According to LAK on r2SCAN geometries, GaN (P63mc) with Y on 2.78% of the Ga sites (1.2×10²¹ cm⁻³) (periodic array of neutral dopants, at the undoped r2SCAN lattice, no spin-orbit coupling) (remark: not checked against measurements) has a shift of the valence band edge on doping (aligned at the host's cores) of -0.044 eV, a spectral weight kept by the valence band edge of 98 %, a share of the valence band edge on Y of 1.1 %, a shift of the conduction band edge on doping (aligned at the host's cores) of 0.045 eV, a spectral weight kept by the conduction band edge of 96 % and a share of the conduction band edge on Y of 1.1 %.

According to rev-vdW-DF2, a 4-atom Bi cluster on the bare MgO(100) surface (lowest-energy structure found, unreacted with the surface) (remark: the same calculation in r2SCAN+rVV10 missed its lab check) has a binding energy per atom against isolated adatoms (positive if bound) of 1.88 eV, an energy to detach one atom as an isolated adatom of 2.96 eV, a binding energy per atom against free atoms (positive if bound) of 2.40 eV and an energy to split into adsorbed clusters of 2 and 2 atoms of 2.64 eV.

According to r2SCAN+rVV10, the etch step (*N)SiF3 + HF(g) → *NH + SiF4(g) (HF breaking the last Si-N back bond; once the site has reacted with 2 HF) on NH2/NH-terminated a-Si3N4 (4.3 NH2 nm⁻², 4.3 NH nm⁻²) (scission of the 1.67 Å bond at the Si with starting bonds Si-F 1.58, 1.58, 1.58 Å and Si-N 1.67 Å, in-plane cell area 1.16 nm²) (remark: its edge-sharing tetrahedra may be unusually reactive; one patch of a glass that a learned potential made; one site of one small amorphous model; the surface is metastable, as it has a lower form) has a highest occupied level of the slab (after the step, with any gaseous product gone, relative to vacuum) of -4.45 eV, a lowest unoccupied level of the slab (after the step, with any gaseous product gone, relative to vacuum) of -0.76 eV and a change in the cell's outward dipole (after the step, with any gaseous product gone, from the surface before the step) of 0.44 e Å.

At the HISS level, Hf on Si's site near the interface of SiO2 on the polar faces of 4H-SiC (2.5 Å into the amorphous SiO2 from interface 2, the C face, (000-1), of 4H-SiC against SiO2, at a site bonded to 1 C + 3 O) (remark: one site in one model; shallow levels aren't counted; includes a wider rearrangement of the stack; its rebonding leaves an atom further out short of a bond) shows a stable charge with the Fermi level at the VBM of 4H-SiC of 2 e and a stable charge with the Fermi level at the CBM of 4H-SiC of -2 e.

At the TASK on r2SCAN geometries level, AlSb (F-43m) with C on 3.12% of the Al sites (5.4×10²⁰ cm⁻³) (periodic array of neutral dopants, at the undoped r2SCAN+rVV10 lattice, no spin-orbit coupling) (remark: not checked against measurements) shows a shift on doping of the lowest level into which the conduction band edge splits (majority spin) of -0.095 eV, a spectral weight of the lowest level into which the conduction band edge splits (majority spin) of 59 %, a shift on doping of the second-lowest level into which the conduction band edge splits (majority spin) of 0.150 eV and a spectral weight of the second-lowest level into which the conduction band edge splits (majority spin) of 33 %.

At the ωB97M-V/SMD//B3LYP-D4 with 12 explicit outer waters level, the aqueous ligand substitution [VO2(OH)2]⁻ + C6H6O2 → [VO(C6H4O2)(OH)2]⁻ + H2O (ligand, in any protonation state: catecholate) (remark: not checked against measurements, and ωB97M-V/SMD's mean absolute error on binding constants is 2.5 log units) shows a log10 of the equilibrium constant at 25 °C of 0.1 and a standard Gibbs energy of reaction at 25 °C of -0.4 kJ/mol.

At the DFT (r2SCAN) level, interstitial F at the coincidence interface of NiAl(110) with N-terminated wurtzite AlN(000-1) (one impurity atom per 0.93 nm², near-coincidence match of 8:11 surface cells, in-plane rotation 12.4°, misfit accommodated by straining AlN 3.7% and -2.7%) (remark: this method missed its lab check; an idealized interface, with no sites tried inside the AlN; a lower, rearranged form on a fracture surface isn't counted; the conductor would break within itself first) shows a Rice-Wang change in the work of separation per solute atom (negative if embrittling) (solute on the NiAl fracture surface) of -1.38 eV and a change in the work of separation per area (solute on the NiAl fracture surface) of -0.24 J/m².

According to r2SCAN+rVV10, an N atom (in C10H31N5Ta; bonded to 2 C and Ta; one of 4 alike) of reacted Ta(NMe2)5 (turned into C10H31N5Ta (with H from the slab, on O)) on hydroxylated m-ZrO2(-111) at a bridging OH coverage of 4.5 nm⁻² (adsorbed at an areal density of 0.75/nm²) (remark: other products may be lower) has a bond length N-C of 1.45 Å, a bond length N-Ta of 2.00 Å and a height above the adsorbate-free surface's top heavy atom of 2.8 Å.

At the HSE06 ΔSCF on r2SCAN geometries level, a Ga atom (with a share of the trapped electrons; neighbours O at 1.89, 1.90 and 1.93 Å; nearest metal Ga at 2.56 Å; 1.77 Å from the defect) at an O vacancy (charge 0; the missing O was bonded to 3 Ga; nearest metals Ga at 1.5 Å, Ga at 1.8 Å, Ga at 2.4 Å, Ga at 2.9 Å and In at 3.6 Å) in amorphous indium-gallium oxide (1:5 In:Ga) (remark: not checked against measurements; a learned potential made the glass) shows a core-level Ga 2p binding-energy shift (relative to its element's mean in the defect-free film) of -0.69 eV.

According to r2SCAN molecular dynamics, the recoil ejection of SiCl from the surface of Si0.5Ge0.5(100) (2×1), H-capped on every dimer atom, with 3.3 nm⁻² of the H exchanged for Cl (E_kick = 9.558 eV away from the surface along its normal, on SiCl as a whole, single run, 2 Si-Si and 1 Si-Ge anchoring bonds, Si 2.00 Å below the topmost atom, 1.22 nm² cell, 0 K) has a gain in potential energy (at 108.08 fs) of 7.08 eV and a gain in potential energy (at 134.48 fs) of 7.30 eV.

At the DFT-PBEsol level, Zr diffusion along the Σ9 (221)[1-10] STGB in fcc Cu (remark: the same calculation in r2SCAN missed its lab check; may depend on the cell's width) shows a migration barrier of the pair of substitutional Zr and a vacancy on Cu sites (along [11-4]) of 1.88 eV and a migration barrier of the Zr interstitial or interstitialcy (along [1-10]) of 0.60 eV.

At the r2SCAN+rVV10 level, an interstitial copper atom in ordered Mg0.75Cd0.25Te (#215) (ordered phase of the alloy) shows a Bader charge of the Cu atom (defect charge +1) of 0.20 e and a Bader charge of the Cu atom (defect charge -1) of -0.42 e.

At the LAK on r2SCAN geometries level, an O atom (bonded to 1 In and 3 Zn; 2.99 Å from the defect) at an O vacancy (charge +2; the missing O was bonded to 2 In and 1 Zn; nearest metals In at 2.4 Å, In at 2.4 Å, Zn at 2.7 Å, Zn at 3.0 Å and Zn at 3.4 Å) in amorphous indium-zinc oxide (1:3 In:Zn) (remark: such values missed their lab check; a learned potential made the glass) shows a quadrupole coupling C_Q of ¹⁷O of 2.32 MHz.

At the HSE06 on r2SCAN geometries level, Zn2SnO4 (P4122) doped to 3.1×10²¹ cm⁻³ with H on the O sublattice (6.25% of sites) (periodic array of neutral dopants, site beside 3 Zn and 1 Sn, at the undoped r2SCAN lattice, site symmetry 1, no SOC) (remark: not checked against measurements; its carriers are neither clearly free nor bound) shows a computed change in the band gap on doping (between the host-like band edges) of 0.316 eV.

At the r2SCAN ΔSCF on r2SCAN+rVV10 geometries level, a Mo atom (in ClMoO2; bonded to 2 O and Cl, and to Si of the surface) of reacted MoO2Cl2 (split into ClMoO2 (on Si) and Cl (on Si)) on bare Si(100) in the p(2×2) buckled-dimer reconstruction (adsorbed at an areal density of 0.85/nm²) (remark: not checked against measurements; other products may be lower; less sure, as electrons probably drifted into a level that the hole pulls down; about the mean of a spin-split line; less sure for a transition metal in a compound) shows a core-level Mo 3d5/2 binding-energy shift (relative to Mo bonded to 2 O and 2 Cl in gaseous MoO2Cl2) of -5.08 eV and a final-state (screening) part of the Mo 3d5/2 shift (relative to Mo bonded to 2 O and 2 Cl in gaseous MoO2Cl2) of -2.94 eV.

According to PW6B95-D3(BJ)//ωB97X-D3(BJ), the gas-phase proton-transfer reaction GeH3NH2 + NH3 → GeH2(NH2)2 + H2 has a reaction enthalpy at 298 K of -2.7 kJ/mol.